Calculations on SiH3 adsorbed on Mo(110) already carrying 6.2 I adatoms per square nanometre (surface cell area 1.12 nm²) with rev-vdW-DF2 (remark: an adsorbed state may be short-lived) yield a shortest bond from adsorbate Si to surface Mo of 2.57 Å, a shortest bond from adsorbate H to surface Mo of 1.90 Å and a longest Si-H bond length within the adsorbate of 1.63 Å. With rev-vdW-DF2, we obtain for SiClI* on Si-terminated Mo5Si3(110) a shortest bond from adsorbate Si to surface Mo of 2.50 Å, a Cl-Si bond length within the adsorbate of 2.10 Å and a Si-I bond length within the adsorbate of 2.51 Å. Calculations on SiI2N(CH3)2/MoSi2(110) (tetragonal phase, Mo/Si-terminated) with rev-vdW-DF2 (remark: an adsorbate has partly split; some starts fell apart, so it may be short-lived) yield a shortest bond from adsorbate Si to surface Mo of 2.46 Å, a shortest bond from adsorbate Si to surface Si of 2.92 Å, a shortest bond from adsorbate I to surface Mo of 2.88 Å, a longest C-N bond length within the adsorbate of 1.46 Å, a N-Si bond length within the adsorbate of 1.71 Å and a longest Si-I bond length within the adsorbate of 2.95 Å.